Simulation summary

| Formula | Case | Method | Maximum Cl–Y–Cl valence angle [deg] |
|---|---|---|---|
| gaseous YCl3(C2H4) | name: trichloro(ethylene)yttrium | ωB97X-D3(BJ) | 119 |